Computed values

HSE06 hybrid DFT run on NiSi2 [Fm-3m] (remark: without LO-TO splitting) finished: ω_max(Γ) = 337 cm-1
rev-vdW-DF2 run on rhombohedral Al2TeSe [R3m] finished: incompressibility = 26 GPa
HSE06 hybrid DFT run on rhombohedral La2AsTe [R-3m] finished: calculated band-gap energy = 0.0 eV
PET-MAD-S 1.6 (machine-learned potential) run on rhombohedral Ga5P3AsSb [R3m] (remark: without LO-TO splitting) finished: ω_max(Γ) = 372 cm-1
SevenNet-0 (machine-learned potential) run on Ti2Sn [Cmmm] (remark: without LO-TO splitting) finished: ω_max(Γ) = 210 cm-1
r²SCAN+rVV10 run on TiS [P63/mmc], -2.4% biaxial strain in the (10-10) plane, other dimensions held (remark: doubtful: the average over energy may be far from the value at the Fermi level itself, and can even change the other way) finished: density of states within about 0.2 eV of the Fermi energy = 0.571 states/eV per atom
SevenNet-l3i5 (machine-learned potential) run on rhombohedral cesium rubidium tin oxide (CsRbSn2O3) [R-3m] finished: elastic stiffness coefficient c44 = 8.83 GPa, Poisson's ratio (Voigt–Reuss–Hill average) = 0.246, aggregate compressional wave velocity V_P = 3.053 km s⁻¹, isotropic aggregate V_S = 1.772 km s⁻¹, Debye temperature from elastic constants = 197.2 K
r2SCAN meta-GGA run on CoAlGe [P4/nmm] finished: calculated band-gap energy = 0.0 eV